## hydroxylated monoclinic ZrO2(-111), with 4.5 bridging OH per nm², S atom (in SH; bonded to H, and to 2 Zr of the surface; accepting an H bond from O) of reacted H2S (split into SH (on Zr) and H (on O)), coverage 0.75 per nm²
PBEsol ΔSCF on r²SCAN+rVV10 geometries results
remark: not checked against measurements; other products may be lower
S 2p3/2 binding energy shift relative to S bonded to 2 H in gas-phase H$_{2}$S: -3.64 eV

## H$_{2}$ on Br-precovered Mo(110) (6.2 Br/nm²), 1.12 nm² of surface per periodic cell
rev-vdW-DF2 results
net Bader charge of the adsorbate: -0.12 e
ΔΦ$_{ads}$: -0.03 eV
maximum harmonic vibrational wavenumber of the adsorbate: 2742 1/cm

## Ru(0001)-(2×2) with 0.25 ML of O in hcp sites, Cl atom (in C2H6ClSi; bonded to Si, and to Ru of the surface) of reacted SiMe2Cl2 (split into C2H6ClSi (on O and Ru) and Cl (on Ru)), adsorbate coverage of 0.99 per nm²
r²SCAN ΔSCF on r²SCAN+rVV10 geometries results
remark: its lab check passed, but had no case like this; other products may be lower
Cl 2p3/2 core-level binding energy relative to E$_{F}$ (calibrated against one experimental peak): 199.55 eV

## non-crystalline In-Ga oxide of metal composition In:Ga = 1:1, In atom (with a share of the trapped electrons; neighbours O at 2.09, 2.10, 2.19 and 2.21 Å; nearest metal Ga at 2.97 Å; 1.91 Å from the defect) at an O vacancy (charge 0; the missing O was bonded to 2 In and 1 Ga; nearest metals Ga at 1.7 Å, In at 1.9 Å, In at 2.0 Å, Ga at 3.7 Å and In at 3.7 Å)
LAK on r²SCAN geometries results
remark: such values missed their lab check, which had only other elements; a learned potential made the glass; the structure isn't a minimum in HSE06
quadrupole coupling constant C_Q of ¹¹⁵In: 217 MHz
quadrupolar asymmetry: 0.50